formation of MoP(PF<sub>3</sub>)<sub>3</sub>* and PF<sub>3</sub>* from MoP(PF<sub>3</sub>)<sub>4</sub>* on the Mo/N-terminated (001) facet of β-phase Mo<sub>2</sub>N / rev-vdW-DF2 (remark: the barrier may be too low, as DFT didn't follow the whole path; an earlier saddle may be higher) / Mo-P bond length in the transition state (breaking bond) 3.95 Å / imaginary frequency of the transition state (magnitude, rigid slab) 49 1/cm / Bader charge on the adsorbate in the transition state (net) -1.49 e / ΔZPE‡ (forward) -0.05 eV